First-principles data

tetragonal TiPtHg (space group #129), +1.2% shear strain between [100] and [001] / DFT-r2SCAN / lowest optical phonon frequency at Γ (imaginary shown as negative): 41.56 1/cm
Ag2InAlS2Se2 (space group C2) / DFT-PBEsol / maximum zone-centre phonon frequency ω_max of the modelled cell: 414.6 1/cm